Simulation summary

Calculations on the reaction Ru(dmbd)(CO)3* → Ru(CO)3* + dmbd* on Ru(0001) precovered with 0.6 dmbd per nm² (1.59 nm² cell, dmbd: 2,3-dimethylbutadiene) with RPBE//rev-vdW-DF2 (remark: DFT didn't follow the whole path) yield an Ea,app (from the gas-phase reactant) of 0.40 eV.
With optB88-vdW//rev-vdW-DF2, we obtain for *NH3 → *NH2 + *H on Mo(321) predosed with carbon to 9.0 atoms nm⁻² (in-plane cell area 1.11 nm²) (remark: the same calculation in rev-vdW-DF2 missed its lab check on clean surfaces' barriers; the surface itself rearranges; the search may have missed a lower arrangement of the layer; may include a further rebuilding of the surface; any barrier to entering the layer is left out) an Ea,app (from the gas-phase reactant) of -0.37 eV.